DFT results

HISS gives an O vacancy with added 2 H near the interface of amorphous La2O3 on amorphous SiO2 (0.5 Å into the amorphous La2O3 from interface 1) (remark: one site in one model; a metastable level in HSE06; its depth differs with its charge; the same calculation in HSE06 missed its lab check) a transition level above valence band of amorphous La2O3 (+1/0) of 2.78 eV.
rev-vdW-DF2//r2SCAN+rVV10 gives the reaction O(surface) + H2S(g) → S(surface) + H2O(g) on initially bare tetragonal SrTiO3(001), TiO2-ended, after replacing 7.4 O per nm² by S (1.21 nm² supercell) (remark: not checked against measurements; a rebuilt layer, which a real surface needn't reach) a mean reaction energy (from zero up to this coverage) of 0.16 eV and a mean reaction energy (from 5.0 per nm² up to this coverage) of 0.44 eV.
RPBE at r2SCAN's lattice gives P_{N}-F_{i} in wurtzite gallium mononitride (#186) (charge -1, Cs symmetry, local vibrational mode: the 3rd highest of 9, mostly of atoms other than the defect's F, in a phonon gap) (remark: its lab check passed, but had no case like this; the structure may be metastable in r2SCAN) a harmonic wavenumber of 506 cm-1.
HSE06 on r2SCAN geometries gives an O atom (bonded to 2 In and 2 Ga; 3.10 Å from the defect) at an O vacancy (charge +2; the missing O was bonded to 2 In and 1 Ga; nearest metals In at 2.2 Å, In at 2.2 Å, Ga at 2.9 Å, In at 3.1 Å and Ga at 3.2 Å) in a-In-Ga-O (cation ratio In:Ga = 2:1) (remark: such values missed their lab check; a learned potential made the glass) a quadrupole coupling C_Q of ¹⁷O of 4.60 MHz.